First-principles data

With HSE, we obtain for Tl2Pb2Cu2GeSiO8 (#4) (temperature: 300) a HSE06 lattice thermal conductivity κ_lat in the c direction at 300 K from the phonon Boltzmann equation of 0.28 W/(m K).

Measurements on BeO (P63mc) find a thermal conductivity of 2.72 W/(cm K) (alpha, 300 K). Calculations on wurtzite BeO (#186) (temperature: 300) with HSE yield a HSE06 lattice thermal conductivity κ_lat in the c direction at 300 K from the phonon Boltzmann equation of 382.53 W/(m K).

With HSE, we obtain for B3 MgTe (temperature: 300) a HSE06 lattice thermal conductivity κ_lat in the c direction at 300 K from the phonon Boltzmann equation of 17.80 W/(m K).

Calculations on Cu6TiGeTa6O22 (R-3) (temperature: 300) with HSE yield a HSE06 lattice thermal conductivity κ_lat in the c direction at 300 K from the phonon Boltzmann equation of 1.54 W/(m K).

With HSE, we obtain for ScNiAs (#216) (temperature: 300) a HSE06 lattice thermal conductivity κ_lat in the c direction at 300 K from the phonon Boltzmann equation of 17.21 W/(m K) and a κL enhancement of the isotopically pure crystal over natural abundance at 300 K in HSE06 of 3.7 %.

With HSE, we obtain for Na2Cd3SnO6 (#70) (temperature: 300) a HSE06 lattice thermal conductivity κ_lat in the c direction at 300 K from the phonon Boltzmann equation of 1.45 W/(m K).

In experiments on ZnS (F-43m), the thermal conductivity is 27 W/(m K) (cubic, single crystal, undoped). Calculations on zinc-blende ZnS (F-43m) (temperature: 300) with HSE yield a HSE06 lattice thermal conductivity κ_lat in the c direction at 300 K from the phonon Boltzmann equation of 35.47 W/(m K).

As measured, Al2O3 (sapphire, R-3c) has a thermal conductivity of 0.42 W/(cm K), or 42 W/(m K) (single crystal, along c). Calculations on Al2O3 (#160) (temperature: 300, grain: 1) with HSE yield a HSE06 lattice thermal conductivity κ_lat in the c direction at 300 K from the phonon Boltzmann equation of 17.35 W/(m K).

With HSE, we obtain for ScGaO3 (#12) (temperature: 300) a HSE06 lattice thermal conductivity κ_lat in the c direction at 300 K from the phonon Boltzmann equation of 19.05 W/(m K).

Calculations on MgZnS2 (#122) (temperature: 300) with HSE yield a HSE06 lattice thermal conductivity κ_lat in the c direction at 300 K from the phonon Boltzmann equation of 15.62 W/(m K).

When InAs (F-43m) is measured, the thermal conductivity is 0.27 W/(cm K) (zincblende). Calculations on ZB InAs (temperature: 300) with HSE yield a HSE06 lattice thermal conductivity κ_lat in the c direction at 300 K from the phonon Boltzmann equation of 27.98 W/(m K).

Calculations on chalcopyrite BeGeN2 (temperature: 300) with HSE yield a HSE06 lattice thermal conductivity κ_lat in the c direction at 300 K from the phonon Boltzmann equation of 91.70 W/(m K).